| crystal | symmetry | theory | result | experiment |
|---|---|---|---|---|
| GaNb3O9 | Pmc21 | r2SCAN | density 5.21 g/cm³; formation energy ΔE_cp relative to the most competing phases 90 meV/atom; cohesive energy per atom 6.32 eV per atom | - |
| bixbyite-type Fe2O3 | - | r2SCAN+U | density 5.07 g/cm³; formation energy ΔE_cp relative to the most competing phases 39 meV/atom | Fe2O3 (haematite, R-3c): density 5.2 g/cm³ |
| RbTlTiO3 | Pnma | r2SCAN+rVV10 | density 5.48 g/cm³; formation energy ΔE_cp relative to the most competing phases 36 meV/atom; cohesive energy per atom 5.12 eV per atom | - |
| Cu3Ta2O8 | P-1 | r2SCAN | density 7.53 g/cm³; formation energy ΔE_cp relative to the most competing phases 39 meV/atom; cohesive energy per atom 5.85 eV per atom | - |
| Sc2Pd2Tl | Cmmm | r2SCAN | density 8.51 g/cm³; formation energy ΔE_cp relative to the most competing phases 50 meV/atom; cohesive energy per atom 4.38 eV per atom; D(E_F) 0.44 per eV per atom | - |
| Sr3Zr2O7 | Cmcm | r2SCAN | density 5.21 g/cm³; formation energy ΔE_cp relative to the most competing phases 12 meV/atom; cohesive energy per atom 6.53 eV per atom | - |
| Cu6SnGe | Pmm2 | r2SCAN | density 8.99 g/cm³; formation energy ΔE_cp relative to the most competing phases 35 meV/atom; cohesive energy per atom 3.78 eV per atom; D(E_F) 0.25 per eV per atom | - |
| AgGaSiO4 | R3c | r2SCAN | density 3.43 g/cm³; formation energy ΔE_cp relative to the most competing phases 101 meV/atom; cohesive energy per atom 5.11 eV per atom | - |
| In4GeSb2Te | I-42m | r2SCAN | density 5.51 g/cm³; formation energy ΔE_cp relative to the most competing phases -3 meV/atom | - |
| Ho2SBr2 | R-3m | rev-vdW-DF2 | density 6.82 g/cm³; formation energy ΔE_cp relative to the most competing phases -60 meV/atom; D(E_F) 0.31 per eV per atom | - |
| cubic CoO | Fm-3m | r2SCAN | density 6.58 g/cm³; formation energy ΔE_cp relative to the most competing phases 120 meV/atom; cohesive energy per atom 4.86 eV per atom | density 6.46 g/cm³, cohesive energy 911.8 kJ/mol (standard enthalpy of atomisation at 298 K) |
| Y2SO6 | P212121 | r2SCAN | density 4.91 g/cm³; formation energy ΔE_cp relative to the most competing phases 342 meV/atom; cohesive energy per atom 5.75 eV per atom | - |
| Si2ON2 | Cmc21 | PBEsol | density 2.78 g/cm³; formation energy ΔE_cp relative to the most competing phases -22 meV/atom | density 2.84 g/cm³ (sinoite, calculated density) |
| MgIr2 | P63/mmc | PBEsol | density 14.12 g/cm³; formation energy ΔE_cp relative to the most competing phases 30 meV/atom; D(E_F) 0.77 per eV per atom | - |
| ScNi4P3 | P4/mmm | r2SCAN | density 6.21 g/cm³; formation energy ΔE_cp relative to the most competing phases 22 meV/atom; cohesive energy per atom 4.93 eV per atom; D(E_F) 0.55 per eV per atom | - |
| HgGaSbTe | Pmn21 | r2SCAN+rVV10 | density 6.91 g/cm³; formation energy ΔE_cp relative to the most competing phases 15 meV/atom; cohesive energy per atom 2.46 eV per atom; D(E_F) 0.00 per eV per atom | - |